Computed values

Within rev-vdW-DF2 on r2SCAN+rVV10 geometries, one Ar atom on free-standing graphene with a six-atom hole (one ring) (at the equilibrium physisorption geometry) is found to have a size of the largest atomic moment that opposes the main one (in its PAW sphere) of 0.52 μB and a size of the largest atomic moment (in its PAW sphere) of 0.52 μB.